Calculated properties

Calculations on the solute Ga on the (111) surface of Cu (Fm-3m) (unreconstructed, with the B step (close-packed, with a triangular microfacet), on the vicinal (332) surface with terraces 11.7 Å wide, one Ga per 7.6 Å of step, relative to Ga in place of a top-layer Cu atom in the terrace's middle) with RPBE on rescaled PBEsol geometries (remark: not checked against measurements; sensitive to the k-mesh) yield a site energy for substitution of a step-edge Cu atom of -0.04 eV, a relative energy of the solute on a first-layer Cu lattice site at the base of the step of 0.26 eV, a site energy as a step-attached adatom (extra Cu atom referenced to the bulk) of 0.25 eV and a terrace adatom site energy E_site (bulk reference for the extra host Cu atom) of 0.65 eV.

With PBEsol on rescaled r2SCAN geometries (VASP), we obtain for Al-site Sn at the (111) ISF in AlN (F-43m) (net charge +1, measured from its energy in the bulk on whichever side of the polar fault is lower in energy) (remark: not checked against measurements; uncertain by about 0.02 eV from the potential step across the fault) a segregation energy in a hexagonally stacked layer 0.3 Å from the fault centre towards the cation face of 0.370 eV, an E_site (hexagonal stacking, 2.2 Å from the fault midplane toward the anion face) of 0.499 eV and a site energy ΔE in a cubic stacking environment, 2.8 Å from the centre of the planar defect towards the cation-terminated face of 0.121 eV.